Computed values

At the HSE06 level, a tungsten substitutional on scandium in ScS (scandium monosulfide) (P6₃/mmc, hexagonal) (substituted fraction x = 1/16) shows a ΔE_sub of 5.2 eV.
At the r2SCAN+rVV10 level, a silver substitutional on zinc in ZnSbI (C2/c, monoclinic) (substituted fraction x = 1/10) shows a ΔE_sub of 0.8 eV.
At the r2SCAN+SOC level, a calcium substitutional on strontium in SrMg₂Pd (Cmcm, orthorhombic) (substituted fraction x = 1/8) (remark: doubtful: it includes the strain energy of another functional's geometry) shows a ΔE_sub of 0.0 eV.
According to BLYP, an iridium substitutional on ruthenium in Ba₂LaRuO₆ (P1̄, triclinic) (substituted fraction x = 1/4) (remark: not the ground state; doubtful: it includes the strain energy of another functional's geometry) has a ΔE_sub of 0.8 eV.
According to MACE-MPA-0 (machine-learned potential), As substituting for C (site 2 of 3) in GeSi5C5Sn (P3) (1 in 30) has a ΔE_sub of 0.7 eV.
According to PET-OMat-S (machine-learned potential), Ni substituting for Ga in Mo2Ga2C (P63/mmc) (1 in 16) has a ΔE_sub of 1.1 eV.
According to LDA, a silver substitutional on palladium (next to 6 Au, 2 Cr and 4 Pd) in CrPd₃Au₂ (P2/m, monoclinic) (substituted fraction x = 1/12) (remark: doubtful: it includes the strain energy of another functional's geometry) has a ΔE_sub of 0.2 eV.
At the MACE-MPA-0 (machine-learned potential) level, a tin substitutional on aluminum in Fe₂CoAl₄ (I4/mmm, tetragonal) (substituted fraction x = 1/16) shows a ΔE_sub of 1.2 eV.
At the r2SCAN+SOC level, a hafnium substitutional on platinum in alpha-diplatinum silicide (substituted fraction x = 1/16) (remark: doubtful) shows a ΔE_sub of 0.8 eV.
At the MACE-MPA-0 (machine-learned potential) level, a barium substitutional on lanthanum in Ca₂LaAl₉ (R3̄m, rhombohedral) (substituted fraction x = 1/4) shows a ΔE_sub of 0.9 eV.
According to PET-OMat-S (machine-learned potential), a titanium substitutional on zirconium in ZrRuI₆ (P31m, trigonal) (substituted fraction x = 1/6) (remark: doubtful: it includes the strain energy of another functional's geometry) has a ΔE_sub of 0.9 eV.
According to WC, an yttrium substitutional on niobium in NbW₂ (Fd3̄m, cubic) (substituted fraction x = 1/8) (remark: doubtful: it includes the strain energy of another functional's geometry) has a ΔE_sub of -0.2 eV.